formula & space group & system & functional & remark & defect formation energy ΔH$_D$,q (q = +4, E$_F$ = E$_V$) [eV] & defect formation energy ΔH$_D$,q (q = +3, E$_F$ = E$_V$) [eV] & defect formation energy ΔH$_D$,q (q = +2, E$_F$ = E$_V$) [eV] & defect formation energy ΔH$_D$,q (q = +1, E$_F$ = E$_V$) [eV] & defect formation energy ΔH$_D$,q (q = 0, E$_F$ = E$_V$) [eV] \\
\hline
FePS & P2$_1$/c & Fe vacancy, under the most favorable growth conditions for the defect & r2SCAN with HSE06 band edges & further charges may be stable & 1.86 & 1.09 & 1.46 & 2.09 & 3.06 \\